First-principles data

monoclinic Cu4HfZrTe6 in Cm; DFT-PBEsol; density of states within about 0.4 eV of the Fermi level: 0.135 states/eV per atom; energy of mixing from Cu2HfTe3 and Cu2ZrTe3 in the C2/m structure: 0.061 meV/atom
TiSiGe in Fdd2; DFT (LDA); density of states within about 0.4 eV of the Fermi level: 0.381 states/eV per atom
rhombohedral HfTi6Sn4 in R-3m; DFT-HSE06; density of states within about 0.4 eV of the Fermi level: 0.713 states/eV per atom
trigonal Sr3ScTi2O9 in P-3m1, neutral titanium monovacancy, 30-atom cell; DFT-PBEsol; density of states within about 0.4 eV of the Fermi level: 0.816 states/eV per atom
beta-diplatinum silicide, chromium atom occupying a silicon lattice site (site 1 of 2), 16.7% Cr; DFT-r2SCAN (remark: doubtful: it relaxed to a cell whose proportions differ from the given one's by over 8%); density of states within about 0.4 eV of the Fermi level: 0.407 states/eV per atom; spin polarisation near the Fermi level: 35.04 %; net spin moment of the cell: 3.13 μB; largest spin moment on one atom: 3.114 μB
hexagonal Hf6CoGa2 in P-62m, molybdenum atom occupying a hafnium lattice site (13-fold site), 8.33% Mo; DFT-PBEsol; density of states within about 0.4 eV of the Fermi level: 0.877 states/eV per atom
A15 Nb3Si, manganese atom occupying a silicon lattice site, 25% Mn; DFT-r2SCAN; density of states within about 0.4 eV of the Fermi level: 0.857 states/eV per atom
Ru8SeCl19Br4 in Amm2; HSE06+D3(BJ); density of states within about 0.4 eV of the Fermi level: 0.303 states/eV per atom